When a neutral Ti-on-Nb antisite defect in TiNbWRu [Pmmm, #47] (simulation box of 32 atoms) is calculated with DFT-r2SCAN, the mean outward shift of the defect site's first shell of neighbours is -0.005 Å and the largest shift of a host atom is 0.020 Å.
When a neutral Co-on-Si antisite defect (site 1 of 3) in Mn3Co8Si5 [Pm-3m, #221] (simulation box of 32 atoms) is calculated with DFT-r2SCAN, the mean outward shift of the defect site's first shell of neighbours is 0.012 Å and the largest shift of a host atom is 0.012 Å.
We ran DFT-HSE06 on a neutral missing Te atom (site 1 of 6) in CdHgZnTe3 [P3m1, #156] (simulation box of 36 atoms) and found that its mean outward shift of the defect site's first shell of neighbours is 0.092 Å and its largest shift of a host atom is 1.858 Å.
When a neutral Se-on-S antisite (site 1 of 3) in Pb2SSe [Pm] (24-atom cell) is calculated with DFT-PBEsol, the mean outward shift of the defect site's first shell of neighbours is 0.053 Å and the largest shift of a host atom is 0.120 Å.
When a neutral Sb-on-In antisite defect in InAu2Sb [P-6m2, #187] (simulation box of 32 atoms) is calculated with DFT-r2SCAN, the mean outward shift of the defect site's first shell of neighbours is 0.021 Å and the largest shift of a host atom is 0.032 Å.
We ran r2SCAN+rVV10 on a neutral Hf-on-Pt antisite defect in HfSnPt2Se8 [C2/m, #12] (simulation box of 24 atoms) and found that its mean outward shift of the defect site's first shell of neighbours is 0.156 Å and its largest shift of a host atom is 0.281 Å.
We ran DFT-r2SCAN on a neutral missing Al atom (site 2 of 4) in ScAl2N3 [P3m1, #156] (simulation box of 48 atoms) and found that its mean outward shift of the defect site's first shell of neighbours is 0.247 Å and its largest shift of a host atom is 0.261 Å.
When a neutral missing Ca atom in CaLaZn [I4mm, #107] (simulation box of 27 atoms) is calculated with DFT-r2SCAN, the mean outward shift of the defect site's first shell of neighbours is 0.106 Å and the largest shift of a host atom is 0.278 Å.
We ran DFT-r2SCAN on a neutral missing F atom in PtAgF6 [R-3, #148] (simulation box of 32 atoms) and found that its mean outward shift of the defect site's first shell of neighbours is -0.082 Å and its largest shift of a host atom is 0.189 Å.
When a neutral missing Co atom in V2CoNiSi2 [P-4m2, #115] (simulation box of 24 atoms) is calculated with DFT-PBEsol, the mean outward shift of the defect site's first shell of neighbours is -0.133 Å and the largest shift of a host atom is 0.281 Å.
We ran DFT-r2SCAN on a neutral Ga vacancy in MnRh2Ga4 [P4/mmm] (28-atom cell) and found that its mean outward shift of the defect site's first shell of neighbours is -0.028 Å and its largest shift of a host atom is 0.156 Å.
We ran DFT-r2SCAN on a neutral missing Hg atom (site 3 of 3) in CdHg3Zn3Te7 [R3m, #160] (simulation box of 42 atoms) and found that its mean outward shift of the defect site's first shell of neighbours is -0.295 Å and its largest shift of a host atom is 0.332 Å.